First-principles data

galena (PbS) (Fm-3m, no. 225) by PBEsol -> lattice constant a 5.904 Å; vs experiment: a = 5.935 Å